gas-phase dissociative ionization e⁻ + PCl2(OtBu) → PCl(OtBu) + Cl⁺ + 2 e⁻ | CCSD(T)//ωB97X-D3(BJ) (remark: not checked against measurements) | minimum energy thermochemically required for the reaction at 0 K 16.33 eV
the reaction Al(CH3CH(CH2)CH3)Br2* → AlBr2* + CH3CH(CH2)CH3* on Al-terminated D023-ZrAl3(110) | rev-vdW-DF2 (remark: this method missed its lab check) | energy barrier for the surface reaction from the adsorbed initial state 0.42 eV | transition-state energy relative to the gas-phase reactant -1.77 eV